First-principles data

r²SCAN+rVV10 predicts that CaO4V2 (Pnma, #62) has a dω/dP of the highest-frequency Γ-point mode of 2.77 cm⁻¹ per GPa, a mode Grüneisen parameter γ_i for the highest zone-centre optical mode of 0.81, a Raman pressure coefficient ∂ω/∂p (highest-frequency Raman line) of 3.98 cm⁻¹ per GPa, a minimum Grüneisen parameter of zone-center modes above 50 cm⁻¹ of -0.39, a bulk modulus from hydrostatic compression of 189 GPa and a maximum zone-center phonon frequency without the nonanalytic correction of 647 cm-1.